We ran r2SCAN+rVV10 on monoclinic PtWS₂Se₂ (No. 12) and found that its mean distance from the W site to its 6 nearest neighbours is 2.489 Å.
We ran r2SCAN+rVV10 on monoclinic WSSe (No. 12) and found that its mean distance from the W site to its 6 nearest neighbours is 2.482 Å.
We ran r2SCAN meta-GGA on monoclinic WTa₂N₃ (No. 8) and found that its mean distance from the W site to its 6 nearest neighbours is 2.214 Å.
When monoclinic W₄S₅Se₃ (No. 6) is calculated with rVV10, the mean distance from the W site to its 6 nearest neighbours is 2.527 Å.